Compound  Space group  Method  Result
SrBiSbO6  P-31c  DFT (r2SCAN)  unsigned quadrupole coupling constant (QCC) of Bi 144 MHz; highest pure quadrupole resonance frequency of bismuth 24.0 MHz; electric field gradient V_zz at Sb 3.47 ×10²¹ V/m²; electric field gradient asymmetry η at the antimony nucleus 0.00; unsigned quadrupole coupling constant (QCC) of Sb 45.6 MHz; highest pure quadrupole resonance frequency of antimony 13.7 MHz
YScPt2  P4/mmm  DFT (r2SCAN)  minimum scandium–platinum bond distance d_min 2.84 Å; minimum yttrium–platinum bond distance d_min 3.03 Å